Calculated properties

Q: What does r²SCAN give for SrTiNb2N5 (Pm) (remark: the magnetic order is undecided)?
A: The largest atomic moment is 0.25 μB, the magnetisation is 0.05 T, the size of the spin polarisation at Fermi level is 17 % and the lead of parallel spins over the best other order is 0.0 meV per magnetic atom.

Task: estimate the r²SCAN result for Ba3Cd2Sc2As2O5 (I4/mmm).
Answer: bulk modulus 80 GPa

Task: estimate the r²SCAN result for the (111) surface of GeI2 (Fd-3m).
Answer: ionization energy 5.9 eV

Task: estimate the r²SCAN result for Ba2In2SnN4 (P2_1/m).
Answer: density 5.71 g/cm³, energy above competing phases 74 meV/atom, cohesive energy 3.90 eV/atom and states at Fermi level 0.26 per eV per atom

Q: What does r²SCAN give for rhombohedral BiAlO3 (R3c)?
A: The volume is 11 Å³/atom.

Q: What does r²SCAN give for LaNiMn2N3 (P4/nmm)?
A: The density is 6.73 g/cm³, the energy above competing phases is 97 meV/atom, the cohesive energy is 4.93 eV/atom and the states at Fermi level is 0.13 per eV per atom.

Q: What does r²SCAN+rVV10 give for Pt3P4 (Pc)?
A: The density is 10.78 g/cm³, the energy above competing phases is 57 meV/atom, the cohesive energy is 5.30 eV/atom and the states at Fermi level is 0.11 per eV per atom.

Q: What does r²SCAN+U give for LiCu3MnTeO6 (C2)?
A: The largest atomic moment is 4.24 μB, the magnetisation is 0.00 T and the lead of parallel spins over the best other order is -1 meV per magnetic atom.

Q: What does HSE06+D3 give for CuMnOSe (Pmmn)?
A: The volume is 15 Å³/atom.

Q: What does r²SCAN+rVV10 give for SrC3 (P-1)?
A: The net magnetic moment is 0.0 μB/atom.

Q: What does r²SCAN give for the (21-30) surface of Mn2B5 (P63/mmc) (no spin)?
A: The surface energy is 3.3 J/m2.

Q: What does r²SCAN give for MnFeB (101) (C2/m)?
A: The surface energy is 2.4 J/m2.